First-principles data

Crystal, Symmetry, Case, Method, Remark, Highest zone-center phonon frequency [cm⁻¹]
Ca6Te2S3Se, "C2, #5", -, r2SCAN, without LO-TO splitting, 261
AlFe2Si, "P4/mmm, #123", -1.2% (100) biaxial strain, r2SCAN, without LO-TO splitting, 406
CrB-type yttrium monosilicide, "Cmcm, #63", -, HSE06, without LO-TO splitting, 347
BiFeLa3, "R3m, #160", -1% (0001) biaxial strain, MACE-MPA-0 (machine-learned potential), without LO-TO splitting, 118
Hg5Cd3S6Se2, "P3m1, #156", -, r2SCAN, without LO-TO splitting, 286
SrSnSeO6, P312, on the lattice of CaSnSeO6, PBEsol, without LO-TO splitting, 704
NaBi2TaO6, R3, -, SevenNet-l3i5 (machine-learned potential), without LO-TO splitting, 697
Co2MnMg, "P4/mmm, #123", -1.5% (001) biaxial strain, HSE06, doubtful: it relaxed to a cell whose proportions differ from the given one's by over 8%; without LO-TO splitting, 252
Hf2GaC, R-3m, -, SevenNet-l3i5 (machine-learned potential), without LO-TO splitting, 496
Ga4InP2As3, "R3m, #160", "(0001)-plane biaxial strain: +2.4%, cell clamped out of plane", MACE-MPA-0 (machine-learned potential), without LO-TO splitting, 334
NiAs-type titanium monosulphide, -, "(10-10)-plane biaxial strain: -2.4%, cell clamped out of plane", MACE-MPA-0 (machine-learned potential), without LO-TO splitting, 383
CuNi, "Pm-3m, #221", -, AM05, without LO-TO splitting, 277
Ni2CaP4, "I4/mmm, #139", -, PBEsol, without LO-TO splitting, 527
HgCd4SeTe4, "I-4, #82", uniaxial strain ∥ [110]: -1.2%, HSE06, without LO-TO splitting, 170
ordered MgSe0.75Te0.25, "Cm, #8", -, PET-MAD-S 1.6 (machine-learned potential), without LO-TO splitting, 309
Al2CaC2, "P-3m1, #164", -, r2SCAN, without LO-TO splitting, 596